Formula	Symmetry	Method	Remark	Result
Ga₂Ir₂Y	I4/mmm	r2SCAN	-	4d-projected local density of states at the Fermi level per eV per yttrium atom 0.53; 5d-projected local density of states at the Fermi level per eV per iridium atom 0.32; 4s-projected local density of states at the Fermi level per eV per gallium atom 0.038; 4p-projected local density of states at the Fermi level per eV per gallium atom 0.26
Rh₃Co	P6̄m2	r2SCAN	-	imaginary part of the dielectric constant due to interband transitions at 0.5 eV 146; imaginary part of the dielectric constant due to interband transitions at 0.75 eV 100; imaginary part of the dielectric constant due to interband transitions at 1 eV 75; imaginary part of the dielectric constant due to interband transitions at 1.25 eV 67; imaginary part of the dielectric constant due to interband transitions at 1.5 eV 48; imaginary part of the dielectric constant due to interband transitions at 2 eV 37
Rh₉FeW₂	P4/mmm	r2SCAN	-	magnitude of the Fe spin magnetic moment with spin-orbit coupling 3.51 Bohr magnetons
Al₂MnSc₆	P6̄2m	r2SCAN	-	C11 116 GPa; C12 42.9 GPa; C13 52.8 GPa; C33 78.5 GPa; C44 47.0 GPa
AuPd₄La₂Sb₃	P4̄m2	r2SCAN	-	volume per atom 22.4 A^3/atom
LiEr2(SO4)2F3	Pbcn	r2SCAN shifted to the HSE06 gap	4f levels left out	E_onset (direct absorption, α = 1/μm) 8.31 eV; calculated energy difference ΔE (absorption onset minus band gap) 0.13 eV; E_onset (direct absorption, α = 10/μm) 8.45 eV; linear absorption coefficient (direct transitions, 589 nm) 0.00 per μm; η_max of an ideal 0.5 μm thick solar cell (direct transitions only) 0.0 %
Ag₂Ca₂Ba	P2₁/m	r2SCAN	-	bare plasma frequency ωpl 2.87 eV; √⟨v_F²⟩ 3.96 ×10⁵ m/s; interconnect figure of merit ρλ 25.1 ×10⁻¹⁶ Ω m²; minimum unscreened plasma frequency 2.27 eV; maximum plasma energy ħω_p 3.49 eV; figure of merit ρλ along the optimal transport axis 17.3 ×10⁻¹⁶ Ω m²
CuAgCs₂Br₄	Fddd	r2SCAN+rVV10	-	cesium 5p occupation number per atom 6.0; occupied Cs 5p band centre relative to the VBM -8.44 eV; silver 4d occupation number per atom 9.9; occupied Ag 4d band centre relative to the VBM -3.21 eV; copper 3d occupation number per atom 9.9; occupied Cu 3d band centre relative to the VBM -0.54 eV